Calculated properties

| Crystal | Case | Functional | Remark | Result |
|---|---|---|---|---|
| thermal ALD of TiN on N/Ti-terminated TiN(100) using TiCl4 and then NH3 | doses: 10 Pa for 2 s then 100 Pa for 10 s, with 5 s purges | a mean-field microkinetic model on RPBE//rev-vdW-DF2 (worse than guessing on published processes) | this model missed its lab check; the model lacks some of a nitride's states, so a lack of growth may be false; no growth of TiN; that may be false, as this functional puts deposition too far uphill | net GPC (N, 400 °C) 0.00 atoms/nm²; net GPC (Ti, 400 °C) 0.00 atoms/nm² |
| thermal ALD of TaN on N-terminated ε-TaN(10-11) from TaI5, then H2, then NH3 | doses: 10 Pa for 2 s then 100 Pa for 10 s then 100 Pa for 10 s, with 5 s purges | a mean-field microkinetic model on r2SCAN+rVV10//rev-vdW-DF2 (worse than guessing on published processes) | this model missed its lab check; the model lacks some of a nitride's states, so a lack of growth may be false; no growth of TaN; that may be false, as this functional puts deposition too far uphill | net GPC (N, 100 °C) 0.033 atoms/nm²; net GPC (Ta, 100 °C) 0.00 atoms/nm²; net GPC (N, 200 °C) 0.00 atoms/nm²; net GPC (Ta, 200 °C) 0.00 atoms/nm²; net GPC (N, 300 °C) 0.00 atoms/nm²; net GPC (Ta, 300 °C) 0.00 atoms/nm² |